{"formula": "clean ruthenium (0001) surface", "case": "reaction Hf(OtBu)4 → Hf(OtBu)3* + OtBu* (Hf(OtBu)4 = tetrakis(tert-butoxo)hafnium) at a full inhibitor layer of ethanol (bound by EtOH → C2H5O* + ½ H2; 5.7 per nm²), less one molecule per cell,, 1.57 nm² slab cell, gas phase at 10 Pa", "xc": "transition-state theory on r2SCAN+rVV10", "remark": "not checked against measurements; from a constrained structure, not a true saddle; the final products' energy is unknown; the inhibitors move aside, over an unknown barrier; with estimated vibrations", "lg(r_net / s⁻¹) per site, competing pathways excluded, T = 150 °C": -32.6, "lg(r_net / s⁻¹) per site, competing pathways excluded, T = 250 °C": -27.4, "lg(r_net / s⁻¹) per site, competing pathways excluded, T = 350 °C": -23.8}
{"formula": "amorphous Al2O3 with 7.2 OH per nm²", "case": "reaction SiMe3(NEt2) → SiMe3* + NEt2* (SiMe3(NEt2) = (diethylamino)trimethylsilane), 1.11 nm² cell, gas at 10 Pa", "xc": "transition-state theory on rev-vdW-DF2//r2SCAN+rVV10", "remark": "this method missed its lab check on sticking probabilities; one patch of a glass that a learned potential made; the product can fall back, so it assumes a further step that takes 1 s; the slab has a lower form; with estimated vibrations", "lg(r_net / s⁻¹) per site, competing pathways excluded, T = 150 °C": -12.6, "lg(r_net / s⁻¹) per site, competing pathways excluded, T = 250 °C": -11.0, "lg(r_net / s⁻¹) per site, competing pathways excluded, T = 350 °C": -11.5, "lg(r_net / s⁻¹) per site, competing pathways excluded, T = 450 °C": -12.2}
{"formula": "a-SiO2 with an OH site density of 4.1 sites/nm²", "case": "reaction [C2H3O2]* + MoOF4 → F* + [C2H3O2]MoOF3 at a full inhibitor layer of acetic acid (bound by AcOH + OH* → C2H3O2* + H2O; 3.4 per nm²), 1.45 nm² slab cell, gas phase at 10 Pa", "xc": "transition-state theory on rev-vdW-DF2//r2SCAN+rVV10", "remark": "not checked against measurements; from a constrained structure, not a true saddle; one patch of a glass that a learned potential made; the slab has a lower form; with estimated vibrations", "lg(r_net / s⁻¹) per site, competing pathways excluded, T = 250 °C": 1.0, "lg(r_net / s⁻¹) per site, competing pathways excluded, T = 400 °C": 0.6, "lg(r_net / s⁻¹) per site, competing pathways excluded, T = 550 °C": 0.4}
{"formula": "hydroxylated m-ZrO2(-111) with 4.5 × 10¹⁴ bridging OH/cm²", "case": "reaction O-H* + Hf(NMe2)4 → O-Hf(NMe2)3* + HNMe2 (Hf(NMe2)4 = tetrakis(dimethylamido)hafnium) at a full inhibitor layer of butanethiol (bound by BuSH + OH* → C4H9S* + H2O; 3.0 per nm²), less one molecule per cell,, 1.33 nm² slab cell, gas phase at 10 Pa", "xc": "transition-state theory on r2SCAN+rVV10", "remark": "not checked against measurements; an unconfirmed saddle; the separated products may be too high; with estimated vibrations", "lg(r_net / s⁻¹) per site, competing pathways excluded, T = 150 °C": 1.0, "lg(r_net / s⁻¹) per site, competing pathways excluded, T = 250 °C": -0.7, "lg(r_net / s⁻¹) per site, competing pathways excluded, T = 350 °C": -1.9}
{"formula": "amorphous TiO2 with 4.1 OH per nm²", "case": "reaction Ru(acac)3 → Ru(acac)2* + acac* (Ru(acac)3 = tris(acetylacetonato)ruthenium), 1.46 nm² cell, gas at 10 Pa", "xc": "transition-state theory on HSE06-D3(BJ)//r2SCAN+rVV10", "remark": "r2SCAN+rVV10 missed its lab check on sticking probabilities; a lower, reacted state exists; one patch of a glass that a learned potential made; the product can fall back, so it assumes a further step that takes 1 s; with estimated vibrations", "lg(r_net / s⁻¹) per site, competing pathways excluded, T = 150 °C": -7.1, "lg(r_net / s⁻¹) per site, competing pathways excluded, T = 250 °C": -7.0, "lg(r_net / s⁻¹) per site, competing pathways excluded, T = 350 °C": -8.6, "lg(r_net / s⁻¹) per site, competing pathways excluded, T = 450 °C": -9.8}
{"formula": "clean copper (111) surface", "case": "reaction [C2H5O]* + Hf(NEtMe)4 → NEtMe* + [C2H5O]Hf(NEtMe)3 (Hf(NEtMe)4 = tetrakis(ethylmethylamido)hafnium) at a full inhibitor layer of ethanol (bound by EtOH → C2H5O* + ½ H2; 4.7 per nm²), 1.48 nm² slab cell, gas phase at 10 Pa", "xc": "transition-state theory on r2SCAN+rVV10", "remark": "not checked against measurements; a surface atom is drawn up, over an unknown barrier; from a constrained structure, not a true saddle; with estimated vibrations", "lg(r_net / s⁻¹) per site, competing pathways excluded, T = 150 °C": -11.0, "lg(r_net / s⁻¹) per site, competing pathways excluded, T = 250 °C": -9.6, "lg(r_net / s⁻¹) per site, competing pathways excluded, T = 350 °C": -8.7}
{"formula": "clean platinum (111) surface", "case": "reaction MoO2Cl2 → MoO2Cl* + Cl* at a full inhibitor layer of (dimethylamino)trimethylsilane (bound by SiMe3(NMe2) → SiC5H14N* + ½ H2; 1.8 per nm²), 1.67 nm² slab cell, gas phase at 10 Pa", "xc": "transition-state theory on r2SCAN+rVV10", "remark": "not checked against measurements; the product can fall back, so it assumes a further step that takes 1 s; with estimated vibrations", "lg(r_net / s⁻¹) per site, competing pathways excluded, T = 250 °C": -1.1, "lg(r_net / s⁻¹) per site, competing pathways excluded, T = 400 °C": -3.7, "lg(r_net / s⁻¹) per site, competing pathways excluded, T = 550 °C": -5.4}
{"formula": "TiN(111) terminated by a full O overlayer where the next N plane would sit, with one H per three O", "case": "reaction O-H* + MoCp2H2 → O-MoH2(C5H5)* + CpH (MoCp2H2 = bis(cyclopentadienyl)dihydridomolybdenum), 0.93 nm² slab cell, gas phase at 10 Pa", "xc": "transition-state theory on r2SCAN+rVV10", "remark": "this method missed its lab check on sticking probabilities; a higher saddle may lie on the way; a lower path may exist; with estimated vibrations", "lg(r_net / s⁻¹) per site, competing pathways excluded, T = 150 °C": -18.6, "lg(r_net / s⁻¹) per site, competing pathways excluded, T = 250 °C": -15.2, "lg(r_net / s⁻¹) per site, competing pathways excluded, T = 350 °C": -12.9, "lg(r_net / s⁻¹) per site, competing pathways excluded, T = 450 °C": -11.2}
{"formula": "clean tungsten (110) surface", "case": "reaction MoOF4 → MoF4* + O*, 1.13 nm² slab cell, gas phase at 10 Pa", "xc": "transition-state theory on optB88-vdW//r2SCAN+rVV10", "remark": "r2SCAN+rVV10 missed its lab check on sticking probabilities; a higher saddle may lie on the way; a structure isn't fully relaxed; the adsorbed molecule has a nearly broken bond", "lg(r_net / s⁻¹) per site, competing pathways excluded, T = 150 °C": 4.3, "lg(r_net / s⁻¹) per site, competing pathways excluded, T = 250 °C": 4.2, "lg(r_net / s⁻¹) per site, competing pathways excluded, T = 350 °C": 4.2, "lg(r_net / s⁻¹) per site, competing pathways excluded, T = 450 °C": 4.1}
{"formula": "amorphous HfO2 with 6.7 OH per nm²", "case": "reaction [CH3O3S]* + Hf(NMe2)4 → NMe2* + [CH3O3S]Hf(NMe2)3* (Hf(NMe2)4 = tetrakis(dimethylamido)hafnium) at a full inhibitor layer of methanesulfonic acid (bound by MeSO3H + OH* → CH3SO3* + H2O; 4.2 per nm²), less one molecule per cell,, 1.19 nm² cell, gas at 10 Pa", "xc": "transition-state theory on ωB97M-V//r2SCAN+rVV10", "remark": "not checked against measurements; from a constrained structure, not a true saddle; in the adsorbed product the ligand only bridges to the surface; one patch of a glass that a learned potential made; the product can fall back, so it assumes a further step that takes 1 s; the reference layer relaxed to a lower form; with estimated vibrations", "lg(r_net / s⁻¹) per site, competing pathways excluded, T = 150 °C": -11.8, "lg(r_net / s⁻¹) per site, competing pathways excluded, T = 250 °C": -13.5, "lg(r_net / s⁻¹) per site, competing pathways excluded, T = 350 °C": -14.7}
{"formula": "a-Si3N4 surface bearing 4.3 NH2 groups and 4.3 NH groups per nm²", "case": "reaction [C2H3O2]* + Hf(NMe2)4 → NMe2* + [C2H3O2]Hf(NMe2)3 (Hf(NMe2)4 = tetrakis(dimethylamido)hafnium) at a full inhibitor layer of acetic acid (bound by AcOH + NH2* → C2H3O2* + NH3; 4.3 per nm²), less one molecule per cell,, 1.16 nm² slab cell, gas phase at 10 Pa", "xc": "transition-state theory on HSE06-D3(BJ)//r2SCAN+rVV10", "remark": "not checked against measurements; from a constrained structure, not a true saddle; its edge-sharing tetrahedra may be unusually reactive; one patch of a glass that a learned potential made; the separated products may be too high; the slab has a lower form; with estimated vibrations", "lg(r_net / s⁻¹) per site, competing pathways excluded, T = 150 °C": -11.1, "lg(r_net / s⁻¹) per site, competing pathways excluded, T = 250 °C": -9.9, "lg(r_net / s⁻¹) per site, competing pathways excluded, T = 350 °C": -9.1}
{"formula": "clean molybdenum (110) surface", "case": "reaction Mo(CO)6 → Mo(CO)5* + CO* at a full inhibitor layer of 1,3-dimethylimidazol-2-ylidene (bound by IMe → C5H7N2* + ½ H2; 2.6 per nm²), 1.54 nm² slab cell, gas phase at 10 Pa", "xc": "transition-state theory on optB88-vdW//r2SCAN+rVV10", "remark": "not checked against measurements; an unconfirmed saddle; the inhibitors move aside, over an unknown barrier; with estimated vibrations", "lg(r_net / s⁻¹) per site, competing pathways excluded, T = 150 °C": -13.4, "lg(r_net / s⁻¹) per site, competing pathways excluded, T = 250 °C": -11.5, "lg(r_net / s⁻¹) per site, competing pathways excluded, T = 350 °C": -10.2}
{"formula": "a-Ta2O5 with an OH site density of 4.7 sites/nm²", "case": "reaction [C6H6N]* + Ru(tmm)(CO)3 → [C6H6N]Ru(tmm)(CO)2* + CO (Ru(tmm)(CO)3 = tricarbonyl(trimethylenemethane)ruthenium) at a full inhibitor layer of aniline (bound by aniline + OH* → C6H6N* + H2O; 3.9 per nm²), 1.27 nm² slab cell, gas phase at 10 Pa", "xc": "transition-state theory on r2SCAN+rVV10", "remark": "not checked against measurements; one patch of a glass that a learned potential made; the slab has a lower form; with estimated vibrations", "lg(r_net / s⁻¹) per site, competing pathways excluded, T = 150 °C": -24.2, "lg(r_net / s⁻¹) per site, competing pathways excluded, T = 250 °C": -19.8, "lg(r_net / s⁻¹) per site, competing pathways excluded, T = 350 °C": -16.7}
{"formula": "H-terminated Si0.5Ge0.5(100)-(2×1) (one H per dimer atom)", "case": "reaction Si-H* + GeH4 → Si-GeH3* + H2, 1.22 nm² slab cell, gas phase at 10 Pa", "xc": "transition-state theory on ωB97M-V//r2SCAN+rVV10", "remark": "r2SCAN+rVV10 missed its lab check on sticking probabilities; one random arrangement of the alloy; other bonds change too; with estimated vibrations", "lg(r_net / s⁻¹) per site, competing pathways excluded, T = 150 °C": -26.6, "lg(r_net / s⁻¹) per site, competing pathways excluded, T = 250 °C": -21.1, "lg(r_net / s⁻¹) per site, competing pathways excluded, T = 350 °C": -17.3, "lg(r_net / s⁻¹) per site, competing pathways excluded, T = 450 °C": -14.5}
{"formula": "silicon (100) surface, 2×1 dimer reconstruction, with one hydrogen atom on each dimer atom", "case": "reaction Si-H* + TiBr4 → Si-Br* + TiHBr3, 1.18 nm² slab cell, gas phase at 10 Pa", "xc": "transition-state theory on r2SCAN+rVV10", "remark": "this method missed its lab check on sticking probabilities", "lg(r_net / s⁻¹) per site, competing pathways excluded, T = 150 °C": -9.4, "lg(r_net / s⁻¹) per site, competing pathways excluded, T = 250 °C": -7.7, "lg(r_net / s⁻¹) per site, competing pathways excluded, T = 350 °C": -6.6, "lg(r_net / s⁻¹) per site, competing pathways excluded, T = 450 °C": -5.7}